Calculated properties

According to RPBE//rev-vdW-DF2, the reaction IrF6* + Si* → IrF5* + SiF* on Ir(111) (remark: this method puts whole depositions too far uphill) has a reaction energy E_rxn, non-interacting separate adsorbates of -2.36 eV.
At the rev-vdW-DF2 level, CH₃CHCH₂* → CH₂CHCH₂* + H* on Co(0001) (remark: not checked against measurements) shows a reaction energy E_rxn, non-interacting separate adsorbates of -0.35 eV.
According to optB88-vdW//rev-vdW-DF2, the reaction CH₃NH* → CH₂NH* + H* on Ru/Si-terminated CsCl-type RuSi(110) (remark: not checked against measurements) has a reaction energy E_rxn, non-interacting separate adsorbates of 0.49 eV.
According to optB88-vdW//rev-vdW-DF2, HCOOH* dissociation to HCOO* + H* on F/Mo(110) with 7.1 F atoms/nm² (A = 1.12 nm²) (remark: not checked against measurements; the layer rearranges into a higher form than its reference, and a lower one may exist) has a reaction energy E_rxn, non-interacting separate adsorbates of -0.78 eV.
At the RPBE//rev-vdW-DF2 level, the reaction Zn(N(CH3)2)* → Zn* + N(CH3)2* on W(110) (remark: this method puts whole depositions too far uphill) shows a reaction energy E_rxn, non-interacting separate adsorbates of -0.38 eV.
At the RPBE//rev-vdW-DF2 level, C₂H₅(a) → CH₃(a) + CH₂(a) at the Si-terminated MoSi₂(112) surface, tetragonal polymorph (remark: not checked against measurements) shows a reaction energy E_rxn, non-interacting separate adsorbates of 0.09 eV.
According to r2SCAN+rVV10//rev-vdW-DF2, the reaction Ti(NH2)CpCl* → Ti(NH2)(Cp)* + Cl* on N/Ti-terminated TiN(100) (remark: this method puts whole depositions too far uphill) has a reaction energy E_rxn, non-interacting separate adsorbates of 0.64 eV.
According to RPBE//rev-vdW-DF2, the reaction Hf(NH2)Cl3* → HfCl3* + NH2* on Hf/N-terminated HfN(100) (remark: this method puts whole depositions too far uphill; the program warned about an electronic state) has a reaction energy E_rxn, non-interacting separate adsorbates of 1.31 eV.
At the PBE0-D3(BJ) on r2SCAN+rVV10 geometries level, the reaction Si-O + H2O → Si-OH + H-O of one molecule with one Si-O bond in MgSiO₃ in non-crystalline form (at a 1.62 Å scissile bond chosen as representative, where the attacked silicon has 4 O ligands and the leaving oxygen binds 1 Si and 2 Mg at 98° and 130° to the bond) (remark: the same calculation in r2SCAN+rVV10 missed its lab check on reaction energies; a learned potential made the glass; other bonds change too; the search is unsure in glasses with a metal; the attacked bond doesn't fully break) shows an energy change on reaction, starting from the free gas and the gas-free glass (negative when favoured) of 0.37 eV.
According to r2SCAN+rVV10//rev-vdW-DF2, CH₂CCH* → CH₂CC* + H* on Cu(111) (remark: not checked against measurements) has a reaction energy E_rxn, non-interacting separate adsorbates of 0.25 eV.
At the r2SCAN+rVV10 level, the reaction OH* + pyrrole → NC4H4* + H2O on amorphous HfO2 with 6.7 OH per nm² (1.19 nm² cell) (remark: not checked against measurements; one patch of a glass that a learned potential made) shows an energy change of reaction from isolated reactants to adsorbed products of -0.44 eV, a net reaction energy with reactants and products at infinite separation of 0.65 eV, a net reaction energy with reactants and products at infinite separation and the surface annealed of 0.17 eV and an E_des of the gaseous product of 1.08 eV.
According to r2SCAN+rVV10, the reaction O-H* + Ru(dmpd)2 → O-Ru(dmpd)* + Hdmpd (Ru(dmpd)2 = bis(2,4-dimethylpentadienyl)ruthenium) on amorphous Ta2O5 with 4.7 OH per nm² (1.27 nm² cell) (remark: not checked against measurements; one patch of a glass that a learned potential made; the slab has a lower form) has a net reaction energy with reactants and products at infinite separation of 0.10 eV.